DFT results

* InGaZnO4 quenched into the amorphous state at 3 K ps⁻¹, O atom (neighbours Ga at 1.85 Å (which has 4 O), Ga at 1.90 Å (3 O), In at 2.16 Å (5 O); 2.93 Å from the defect) at an O vacancy (charge 0; the missing O was bonded to 1 In, 1 Ga and 1 Zn; nearest metals Ga at 1.6 Å, Zn at 1.6 Å, In at 1.9 Å, Ga at 3.5 Å and Ga at 3.6 Å): DFT (r2SCAN) (remark: not checked against measurements; a learned potential made the glass; with the core hole its sign may differ) initial-state O 1s core-level binding energy shift relative to the O average in the defect-free film 0.32 eV, ΔEB(O 1s, initial state) with respect to the same site in the defect-free cell -0.18 eV
* a-In-Zn-O (cation ratio In:Zn = 1:5), O atom (bonded to 3 In and 1 Zn; 3.54 Å from the defect) at interstitial H (charge +1; as a hydroxyl; nearest metals Zn at 2.4 Å, Zn at 2.5 Å, Zn at 2.5 Å, Zn at 2.6 Å and In at 2.7 Å): DFT (r2SCAN) (remark: not checked against measurements; a learned potential made the glass; without the cell's charged background, about 0.2 eV higher per unit of positive charge; with the core hole its sign may differ) initial-state O 1s core-level binding energy shift relative to the O average in the defect-free film -0.01 eV, ΔEB(O 1s, initial state) with respect to the same site in the defect-free cell 0.10 eV